First-principles data

Formula, Space group, Functional, Remark, Result
beta1-K2ThF6, -, r²SCAN, signs depend on the cell's orientation, lattice contribution to the linear electro-optic coefficient r11 0.66 pm/V
Ba2As6O11, P1, r²SCAN, signs depend on the cell's orientation, lattice contribution to the linear electro-optic coefficient r23 -3.19 pm/V; lattice contribution to the linear electro-optic coefficient r22 -2.64 pm/V; lattice contribution to the linear electro-optic coefficient r42 -2.05 pm/V; lattice contribution to the linear electro-optic coefficient r12 -2.32 pm/V; lattice contribution to the linear electro-optic coefficient r32 -2.07 pm/V; lattice contribution to the linear electro-optic coefficient r43 -2.04 pm/V
MoO2Cl2·H2O, Pmn2_1, r2SCAN and r2SCAN+rVV10, signs depend on the cell's orientation, lattice contribution to the linear electro-optic coefficient r42 0.86 pm/V; lattice contribution to the linear electro-optic coefficient r33 0.51 pm/V; lattice contribution to the linear electro-optic coefficient r51 0.06 pm/V; lattice contribution to the linear electro-optic coefficient r13 0.18 pm/V; lattice contribution to the linear electro-optic coefficient r23 -0.84 pm/V
ordered AgBSe1.5S0.5, C2, r²SCAN, signs depend on the cell's orientation, lattice contribution to the linear electro-optic coefficient r63 -1.01 pm/V; lattice contribution to the linear electro-optic coefficient r32 -0.33 pm/V; lattice contribution to the linear electro-optic coefficient r43 0.01 pm/V; lattice contribution to the linear electro-optic coefficient r61 0.68 pm/V; lattice contribution to the linear electro-optic coefficient r12 0.39 pm/V; lattice contribution to the linear electro-optic coefficient r52 -0.26 pm/V
Cu2MgSiS4, Pmn21, r²SCAN, signs depend on the cell's orientation, lattice contribution to the linear electro-optic coefficient r33 -0.53 pm/V; lattice contribution to the linear electro-optic coefficient r13 0.03 pm/V; lattice contribution to the linear electro-optic coefficient r23 0.35 pm/V; lattice contribution to the linear electro-optic coefficient r42 0.23 pm/V; lattice contribution to the linear electro-optic coefficient r51 0.41 pm/V
Ba4SbPO, I4mm, r2SCAN and r2SCAN+rVV10, signs depend on the cell's orientation, lattice contribution to the linear electro-optic coefficient r33 -2.95 pm/V; lattice contribution to the linear electro-optic coefficient r51 3.69 pm/V; lattice contribution to the linear electro-optic coefficient r13 2.32 pm/V
P-copper(I) tetrathiomolybdate, -, r2SCAN and r2SCAN+rVV10, signs depend on the cell's orientation, lattice contribution to the linear electro-optic coefficient r41 0.07 pm/V; lattice contribution to the linear electro-optic coefficient r63 0.27 pm/V
Ag2AsPSe4, P1, r2SCAN and r2SCAN+rVV10, signs depend on the cell's orientation, lattice contribution to the linear electro-optic coefficient r22 -3.27 pm/V; lattice contribution to the linear electro-optic coefficient r11 -2.19 pm/V; lattice contribution to the linear electro-optic coefficient r43 -1.39 pm/V; lattice contribution to the linear electro-optic coefficient r63 -0.09 pm/V; lattice contribution to the linear electro-optic coefficient r32 -1.42 pm/V; lattice contribution to the linear electro-optic coefficient r53 -0.65 pm/V
Ca2MgP2, Cmc21, r²SCAN, signs depend on the cell's orientation, lattice contribution to the linear electro-optic coefficient r23 0.94 pm/V; lattice contribution to the linear electro-optic coefficient r42 0.50 pm/V; lattice contribution to the linear electro-optic coefficient r13 0.68 pm/V; lattice contribution to the linear electro-optic coefficient r33 -0.60 pm/V; lattice contribution to the linear electro-optic coefficient r51 -0.10 pm/V
Bi14O16(SeO4)5, C2, r²SCAN, signs depend on the cell's orientation, lattice contribution to the linear electro-optic coefficient r32 1.42 pm/V; lattice contribution to the linear electro-optic coefficient r43 0.85 pm/V; lattice contribution to the linear electro-optic coefficient r22 0.56 pm/V; lattice contribution to the linear electro-optic coefficient r41 0.61 pm/V; lattice contribution to the linear electro-optic coefficient r52 0.38 pm/V; lattice contribution to the linear electro-optic coefficient r61 -0.39 pm/V
BaGa2SiS6, P1, r²SCAN, signs depend on the cell's orientation, lattice contribution to the linear electro-optic coefficient r33 -1.63 pm/V; lattice contribution to the linear electro-optic coefficient r11 -0.83 pm/V; lattice contribution to the linear electro-optic coefficient r43 0.68 pm/V; lattice contribution to the linear electro-optic coefficient r21 1.00 pm/V; lattice contribution to the linear electro-optic coefficient r32 0.56 pm/V; lattice contribution to the linear electro-optic coefficient r62 0.86 pm/V
Zn3In2Te6, R3, r2SCAN and r2SCAN+rVV10, signs depend on the cell's orientation, lattice contribution to the linear electro-optic coefficient r33 -0.90 pm/V; lattice contribution to the linear electro-optic coefficient r13 0.98 pm/V; lattice contribution to the linear electro-optic coefficient r51 0.26 pm/V; lattice contribution to the linear electro-optic coefficient r11 0.36 pm/V; lattice contribution to the linear electro-optic coefficient r41 0.10 pm/V; lattice contribution to the linear electro-optic coefficient r22 -0.08 pm/V
Sr-åkermanite (Sr2MgSi2O7), P-421m, r²SCAN, signs depend on the cell's orientation, lattice contribution to the linear electro-optic coefficient r41 0.19 pm/V; lattice contribution to the linear electro-optic coefficient r63 0.06 pm/V
YCu2ScO2Se2, P4mm, r²SCAN, signs depend on the cell's orientation, lattice contribution to the linear electro-optic coefficient r51 3.83 pm/V; lattice contribution to the linear electro-optic coefficient r13 0.48 pm/V; lattice contribution to the linear electro-optic coefficient r33 -0.13 pm/V
cadmium sulphide, P6_3mc, r2SCAN and r2SCAN+rVV10, signs depend on the cell's orientation, lattice contribution to the linear electro-optic coefficient r33 -1.33 pm/V; lattice contribution to the linear electro-optic coefficient r13 0.66 pm/V; lattice contribution to the linear electro-optic coefficient r51 0.64 pm/V
ordered inverse spinel zinc orthostannate, P4_122, r²SCAN, signs depend on the cell's orientation, lattice contribution to the linear electro-optic coefficient r41 0.05 pm/V